MnFe2Ni3 (P4/nmm) was studied in SevenNet-0 (machine-learned potential), where its frequency of the lowest Γ-point optical mode (negative values denote imaginary frequencies) equals 80.72 cm-1. A neutral Se antisite on the S site (SeS) (site 2 of 3) in triclinic Zn₂SSe (P1, no. 1) (simulation box of 36 atoms) was studied in hybrid DFT (HSE06), where its calculated largest energy gap near the Fermi level equals 2.659 eV and its calculated energy separation between the highest filled and lowest empty states equals 2.659 eV. monoclinic Ge₂CSn₃Si₂ (Cm, no. 8) was studied in PBEsol+D3(BJ) (remark: doubtful: it includes the strain energy of another functional's geometry), where its E_form equals 0.3 eV per atom. Substitutional Al on the In site (AlIn) in monoclinic InGa₃As₂Sb₂ (C2, no. 5) (1 of 4 replaced) was studied in GW (G0W0@r2SCAN), where its calculated largest energy gap near the Fermi level equals 0.920 eV and its calculated energy separation between the highest filled and lowest empty states equals 0.920 eV. Within DFT (r2SCAN), substitutional Ni on the Au site (NiAu) (next to 4 Au and 8 Pd) in monoclinic TiPd₄Au₃ (C2/m, no. 12) (1 of 12 replaced) is found to have an a of 5.684 angstrom, a b of 5.684 angstrom, a unit-cell parameter c of 8.247 angstrom, an average distance from the impurity site to the 12 nearest atoms of 2.804 angstrom and a lattice volume change on a per-atom basis of -1.293 %. triclinic In₆Ga₂PNAs₆ (P1, no. 1) was studied in PET-MAD-S 1.6 (machine-learned potential), where its bulk modulus K equals 64 GPa. Within DFT (PBEsol), rhombohedral MgCrO₃ (R3̄, no. 148) is found to have a volume per atom of 10 Å3/atom. A neutral Ba interstitial in BaSrGeO4 (P21/m) (28-atom cell, from the pure elements) was studied in r2SCAN+rVV10, where its E_f equals 1.0 eV. Within WC, a neutral vacant La site (VLa) in trigonal LaYO₃ (P3m1, no. 156) (30-atom supercell, referenced to the pure elements) (remark: doubtful: it includes the strain energy of another functional's geometry) is found to have an E_f of 12.8 eV. trigonal V₃WAl₂C₂ (P3m1, no. 156) was studied in DFT (PBEsol) (remark: without LO-TO splitting), where its highest phonon wavenumber at q = 0 (without LO–TO splitting) equals 710 cm-1. Within DFT (PBEsol), Fe6Sn (C2/m) is found to have a magnetic moment of 1.9 μB/atom. Within DFT (PBEsol), triclinic Ge₅SeS₅ (P1, no. 1) is found to have a D_calc of 4.648 g/cm^3, a mean nearest-neighbour distance of 2.531 angstrom, an a of 6.379 angstrom, a b of 6.401 angstrom, a unit-cell parameter c of 6.440 angstrom and a mean nearest-neighbour (NN) distance of selenium for a coordination number of 5 of 2.680 angstrom. orthorhombic Ca₂Cu₃Zn (Fmmm, no. 69) was studied in r2SCAN+rVV10, where its near-Fermi-level density of states (DOS, window half-width ≈ 0.4 eV) equals 0.432 states/eV per atom. Within hybrid DFT (HSE06), trigonal Mg₉CdAu₆ (P3̄1m, no. 162) (dopants far apart) (remark: doubtful: it includes the strain energy of another functional's geometry) is found to have a pairwise interaction energy ΔE_int (positive = repulsive) of -0.016 eV. Within DFT (r2SCAN), orthorhombic CrCoP(001) (Pnma, no. 62) (film 9.9 angstroms in thickness) (remark: doubtful) is found to have a magnetic moment of 0.9 μB/atom. Within r2SCAN+D3(BJ)-ATM, substitutional Sr on the Nb site (SrNb) in wolframite InNbO₄ (1 of 4 replaced) is found to have a net μ_spin per cell of 3 Bohr magnetons and a maximum atom-resolved spin moment of 0.653 Bohr magnetons. Substitutional Pb on the Sn site (PbSn) in orthorhombic AuSnInSe₃ (Cmcm, no. 63) (1 of 6 replaced) was studied in DFT (LDA) (remark: doubtful: it includes the strain energy of another functional's geometry), where its energy of substitution equals 0.0 eV. Within EAM (force field), monoclinic Co₁₃Au₂Ni₁₂ (Cm, no. 8) (short dopant–dopant distance) is found to have a pairwise interaction energy ΔE_int (positive = repulsive) of 0.089 eV. Within optB86b-vdW, Sb substituting for Ge in La2Rh3Ge (P63/mmc) (1 in 6) is found to have a near-Fermi-level density of states (DOS, window half-width ≈ 0.4 eV) of 0.679 states/eV per atom. Within rVV10, As3Se4 (C2/m) is found to have a near-Fermi-level density of states (DOS, window half-width ≈ 0.4 eV) of 0.246 states/eV per atom. Within DFT (r2SCAN), substitutional Nb on the Zr site (NbZr) (8-fold site) in D88 Zr₅Si₃ (1 of 20 replaced) is found to have an energy of substitution of 0.1 eV. Within hybrid DFT (HSE06), monoclinic Au₈Zn₂Sn(001) (C2/m, no. 12) (film 12.8 angstroms in thickness) is found to have a calculated band-gap energy of 0.0 eV. A neutral Ge-on-Ti antisite (site 1 of 2) in Ti3NbGe8 (C222) (24-atom cell, from the pure elements) was studied in DFT (PBEsol), where its E_f equals 3.9 eV. Within rVV10, monoclinic NbSn₃S₈ (C2/m, no. 12) is found to have a volume per atom of 23 Å3/atom. A neutral vacant Ga site (VGa) in cubic CuInGa₄O₈ (F4̄3m, no. 216) (28-atom supercell, referenced to the pure elements) was studied in MACE-MPA-0 (machine-learned potential), where its E_f equals 4.6 eV. Within SevenNet-0 (machine-learned potential), monoclinic CuBr₂ (C2/m, no. 12) (remark: doubtful: it includes the strain energy of another functional's geometry) is found to have an E_form of -0.4 eV per atom. In experiments on it, the formation enthalpy is -141.8 kJ/mol (monoclinic). Nb2Ni9Cu (P4/mmm) was studied in mBEEF, where its near-Fermi-level density of states (DOS, window half-width ≈ 0.4 eV) equals 0.685 states/eV per atom. Within AM05, tetragonal ZrNb₄VIr₂ (P4̄m2, no. 115) (remark: doubtful: it includes the strain energy of another functional's geometry) is found to have a ΔH_mix relative to ZrNb₅Ir₂ (P4̄m2) and ZrV₅Ir₂ (P4̄m2) of 12.32 meV per atom. Within PBEsol+DMFT, tetragonal Zr₂FeSi₂ (P4/mbm, no. 127) is found to have a maximum PM-phase persistent d-shell moment of 0.609 Bohr magnetons, a max. d-shell μ_inst of 1.838 Bohr magnetons and a quasiparticle mass renormalisation of 1.631. Within TASK, the (100) surface of CaRh2Al2 (P4/nmm) (6.4 Å film) is found to have a work function Φ of 3.6 eV. Within PBEsol+DMFT, a (112̄0) surface slab of VO (with a thickness of about 9 Å) is found to have a maximum PM-phase persistent d-shell moment of 0.817 Bohr magnetons, a max. d-shell μ_inst of 1.956 Bohr magnetons and a quasiparticle mass renormalisation of 1.950. trigonal Ti₅Cu₃Al₂ (P3m1, no. 156) was studied in DFT (r2SCAN), where its a equals 2.842 angstrom and its unit-cell parameter c equals 21.78 angstrom.